DFT results

| Crystal | Symmetry | System | Theory | Near-Fermi-level density of states (DOS, window half-width ≈ 0.4 eV) [states/eV per atom] |
|---|---|---|---|---|
| Ti7CN6 | R-3m | O substitutional on N (O_{N}) (site 2 of 3), doped with 5.56% oxygen | optB86b-vdW | 0.388 |